formula, system, functional, remark, C_Q(⁶⁷Zn) [MHz]
non-crystalline InGaZnO4 formed by cooling at 3 kelvin per picosecond, "Zn atom (bonded to 5 O at 1.98 to 2.25 Å), no defects, quench #7", r2SCAN with semicore states, such values missed their lab check; a learned potential made the glass, 14.7